DFT results

GGA-PBEsol predicts that Co$_2$InLiO$_4$ (C2/m) has an average of the 6 shortest interatomic distances from the In site of 2.169 Å.
PBE+D3(BJ) predicts that In$_2$Sb$_2$S$_3$Te$_3$ (Cm) has an average of the 6 shortest interatomic distances from the In site of 2.828 Å.
GGA-PBEsol predicts that InGaAl6N8 (C2/m) has an average of the 6 shortest interatomic distances from the In site of 2.163 Å.
GGA-PBE predicts that ordered Sc$_{0.5}$In$_{0.5}$N (C2/m) has an average of the 6 shortest interatomic distances from the In site of 2.343 Å.
GGA-PBEsol predicts that InSb$_3$Se$_2$Te$_4$ (Cm) has an average of the 6 shortest interatomic distances from the In site of 3.007 Å.
GGA-PBEsol gives Sc3InN4 (C2/m) an average of the 6 shortest interatomic distances from the In site of 2.312 Å.
GGA-PBEsol predicts that W$_2$InCuO$_8$ (P2) has an average of the 6 shortest interatomic distances from the In site of 2.146 Å.
r²SCAN gives cryolite-type InNa$_3$F$_6$ an average of the 6 shortest interatomic distances from the In site of 2.085 Å.
r²SCAN predicts that In2NbSbO8 (Cm) has an average of the 6 shortest interatomic distances from the In site of 2.180 Å.
GGA-PBE predicts that monoclinic InGaO$_3$ has an average of the 6 shortest interatomic distances from the In site of 2.204 Å.
r²SCAN predicts that InGaSiO4 (C2/m) has an average of the 6 shortest interatomic distances from the In site of 2.413 Å.
PBE+D3(BJ) predicts that In2Sb2Se3Te3 (Cm) has an average of the 6 shortest interatomic distances from the In site of 2.950 Å.
GGA-PBEsol gives InScY$_2$N$_4$ (P2/m) an average of the 6 shortest interatomic distances from the In site of 2.365 Å.
GGA-PBEsol gives BiIn$_2$SbTe$_4$ (C2/m) an average of the 6 shortest interatomic distances from the In site of 3.190 Å.
GGA-PBEsol predicts that thortveitite-type In$_2$Si$_2$O$_7$ has an average of the 6 shortest interatomic distances from the In site of 2.173 Å.
r²SCAN gives Ge$_2$BiIn$_3$Te$_8$ (Pm) an average of the 6 shortest interatomic distances from the In site of 3.094 Å.
r²SCAN predicts that SnGeInSb$_3$Te$_8$ (Pm) has an average of the 6 shortest interatomic distances from the In site of 3.052 Å.